Formula  Space group  Case  Theory  Remark  Nuclear quadrupole coupling constant (NQCC) of gallium-69 [MHz]  net spin within the atom's Voronoi cell [electrons]
hexagonal gallium(III) nitride  -  Mo at the Ga position, charge +2, spin 1/2, about Cs symmetry, nucleus: Ga with 4 N at 1.92 to 2.03 Å, 3.22 Å from the atom with the most spin, mean of 2 alike  r²SCAN on HSE06 geometries  -  28.4  0.011
β-gallia  No. 12  Sn at the Ga position neighboring a Ga vacancy defect, charge -1, spin 1/2, on the Ga site with 4 O at a mean 1.84 Å and the Ga site with 4 O at a mean 1.84 Å, about Cs symmetry, nucleus: Ga with 4 O at 1.83 to 1.86 Å, 4.28 Å from the atom with the most spin  r²SCAN on HSE06 geometries  this charge is never the stable one  15.1  0.000